DFT results

r²SCAN gives ZnIn2SnO6 [R3] (+2.4% uniaxial strain along [0001]) a lowest zone-center optical phonon frequency (negative if imaginary) of 103.5 cm-1, an average high-frequency dielectric constant of 4.375 and a long-wavelength refractive index n∞ averaged over polarisation directions of 2.091.
PET-MAD-S 1.6 (machine-learned potential) gives Ga2Fr2P2O [C2/m] (lattice parameters set to Fr2Ga2As2O values) a lowest zone-center optical phonon frequency (negative if imaginary) of 35.99 cm-1.
HSE predicts that LaYGaZn [F-43m] has a lowest zone-center optical phonon frequency (negative if imaginary) of 114.5 cm-1.
PET-OMAD-S (machine-learned potential) predicts that InPd2Au [I4/mmm] has a lowest zone-center optical phonon frequency (negative if imaginary) of 120.3 cm-1.
EAM (force field) predicts that PtAu2Al [I-4m2] has a lowest zone-center optical phonon frequency (negative if imaginary) of 86.74 cm-1.
r²SCAN gives SrAlInSnO6 [R3] (-2% biaxial strain in the (11-20) plane) a lowest zone-center optical phonon frequency (negative if imaginary) of 110.4 cm-1, an average high-frequency dielectric constant of 3.226 and a long-wavelength refractive index n∞ averaged over polarisation directions of 1.796.
GGA-PBEsol gives Cd4Zn2SeTe5 [P3m1] (biaxially strained by +3% in the (0001) plane, cell otherwise fixed) a lowest zone-center optical phonon frequency (negative if imaginary) of 21.46 cm-1.
GGA-PBEsol predicts that Ga2ZnAgSr [I-4m2] has a lowest zone-center optical phonon frequency (negative if imaginary) of 50.90 cm-1, a basal-plane resistivity due to electron-phonon scattering at room temperature of 22.45 μΩ cm, a c-axis electron-phonon resistivity at room temperature of 16.30 μΩ cm, a λe-ph of 0.561 and a mean free path le of conduction electrons at room temperature of 6.284 nm.
GGA-PBEsol predicts that NiAs-type BeSe has a lowest zone-center optical phonon frequency (negative if imaginary) of -166.6 cm-1.
GGA-PBEsol gives L10 VIr [P4/mmm] (+1% biaxial strain in the (100) plane, other dimensions held) a lowest zone-center optical phonon frequency (negative if imaginary) of 169.9 cm-1.
GGA-PBEsol gives AuYSr2O6 [Fm-3m] (lattice parameters set to Ba2YAuO6 values) a lowest zone-center optical phonon frequency (negative if imaginary) of -151.6 cm-1, an average high-frequency dielectric constant of 5.377, a long-wavelength refractive index n∞ averaged over polarisation directions of 2.319 and a linear birefringence (e-ray index minus o-ray index) of 0.000.
HSE gives Si6GeC5 [P31m] (+3% [1-100]/[0001] shear strain) a lowest zone-center optical phonon frequency (negative if imaginary) of 188.6 cm-1.